DFT results

r²SCAN gives Cs$_3$PSeS$_2$ (Cm) (Cm configuration, 33% heteroatomic pairs) a density of 3.806 g/cm³, a mean distance to the nearest neighbour of 2.733 Å, a lattice constant a of 11.35 Å, a lattice constant b of 11.03 Å, a lattice constant c of 7.998 Å and a β of the conventional cell of 92.91 °. r2SCAN+D3(BJ) gives V2TeSe6 (P-31m) a density of 5.729 g/cm³, a mean distance to the nearest neighbour of 2.555 Å, a lattice constant a of 6.426 Å, a lattice constant c of 5.701 Å and a mean distance from the V site to its 6 nearest neighbours of 2.533 Å.